DFT results

## Fr$_{2}$K$_{3}$Cl$_{5}$ (C2/m, #12)
HSE06 hybrid DFT results
avg. 1NN shell distance (K site): 3.139 Å